Simulation summary

- hydroxylated m-HfO2(-111) (2.3 terminal OH and 2.3 μ-OH per nm²), band of the bend of OH bonded to two Hf (the 4th highest in wavenumber of 4 such; one mode per cell) at the reacting site after the step O-H* + WF6 → O-WF5* + HF, 1.3 nm² per periodic cell: rev-vdW-DF2 (remark: such values missed their lab check in r2SCAN+rVV10; the product may have lower forms) vibrational frequency in the harmonic approximation 612 cm⁻¹